1. substrate-free Hf0.5Zr0.5O2 film with a thickness of 5 cation layers, cut parallel to the (111) plane of the polar Pca21 crystal, polar axis c, Hf and Zr in alternate planes, with 5 H2O taken up on each face per 45 Å² cell: r2SCAN on r2SCAN+rVV10 geometries (remark: not checked against measurements) parent bulk phase energy with the monoclinic (P21/c) bulk set to zero 54.6 meV per cation